DFT results

Compound  Space group  System  Theory  Remark  Result
Na2TlPS4(100) surface  I-42m  3.5 Å film  SOGGA  -  ionization potential (IP) 5.4 eV
Ti3Cr3CN5  P3m1  substitutional phosphorus impurity at the nitrogen site (site 1 of 5), 1 in 20  GGA-PBEsol  not the ground state  DOS within ~0.4 eV of EF 0.625 states/eV per atom; largest on-site spin moment 2.110 μB
Hg6SeSTe4  Cm  -  PET-MAD-S 1.6 (machine-learned potential)  -  volume 33 Å³/atom
LaY3In2  -  (110) film, about 9 Å thick ({10-10} on the underlying hexagonal axes), with Pb for the outermost In  DFT-LDA  -  work function φ 3.7 eV
Ag2ZnSnSTe3  Cm  substitutional iodine impurity at the tellurium site (site 2 of 2), 1 in 12  MACE-MPA-0 (machine-learned potential)  -  ΔE_sub -0.2 eV
Ti4MnCo3  P4/mmm  -  PET-OMat-S (machine-learned potential)  -  volume 13 Å³/atom
TaSn2SSe5  Cm  neutral lithium at an interstitial site, 27-atom cell, from the pure elements  r2SCAN+rVV10  doubtful: it includes the strain energy of another functional's geometry  E_form -1.9 eV
TiNiCu2  P21/m  (010) surface, 3.8 Å film  GGA-PBEsol  -  work function φ 4.4 eV
SrAgVTe3  P21/m  neutral vanadium-on-silver antisite, 24-atom cell, from the pure elements  MACE-MPA-0 (machine-learned potential)  -  E_form 0.5 eV
Ag3Zn2F8  C2/m  -  BEEF-vdW  doubtful: it includes the strain energy of another functional's geometry  enthalpy of formation -1.6 eV/atom
Ag2B2MnO6  R-3  Ge substituting for B, 1 in 8  GGA-PBEsol  -  total magnetization of the cell 13 μB
FeAl5  P21/m  -  r2SCAN meta-GGA  -  DOS within ~0.4 eV of EF 0.332 states/eV per atom
In3GaP2Sb2  R3m  neutral gallium-on-indium antisite (next to 4 P), 32-atom cell  AM05  -  DOS within ~0.4 eV of EF 0.049 states/eV per atom
H2P2ZrO6  P-3  2D slab, 2 layers  TASK  -  ionization potential (IP) 7.2 eV
RuCuAl2(110) surface  Fm-3m  8.4 Å film  GGA-PBEsol  -  DOS within ~0.2 eV of EF 0.411 states/eV per atom
Zn2SiO4  I-42d  substitutional indium impurity at the silicon site, 1 in 4  r2SCAN meta-GGA  -  cell length a 7.057 Å; c 6.711 Å; mean dopant–neighbour distance over the 4 closest atoms 2.038 Å; change in average atomic volume 5.038 %
InSnSe3  P-31m  2D slab, 2 layers  rVV10  -  electron affinity 5.4 eV
MgScAu4Al2  R-3m  neutral aluminum-on-gold antisite (next to 4 Al, 6 Au, 3 Mg and 1 Sc), 32-atom cell, from the pure elements  GGA-PBEsol  -  E_form 0.8 eV
Ba4Sr4Ca5(100) surface  I4/m  14.8 Å film  r2SCAN meta-GGA  -  work function φ 2.3 eV
AgZnGa  I4mm  substitutional cadmium impurity at the zinc site, 1 in 9  HSE06 hybrid DFT  -  DOS within ~0.4 eV of EF 0.215 states/eV per atom
D019 Ni3In  -  substitutional silver impurity at the indium site, 1 in 6  PET-OMat-S (machine-learned potential)  -  ΔE_sub 1.3 eV
La2Ag3Cu  Pmm2  -  OFR2  -  DOS within ~0.4 eV of EF 0.746 states/eV per atom
ZrAuCu(100) surface  I4mm  8.5 Å film  HSE06 hybrid DFT  -  work function φ 3.9 eV
Ti3FeIr2  P4/mmm  -  HSE06 hybrid DFT  -  DOS within ~0.4 eV of EF 0.366 states/eV per atom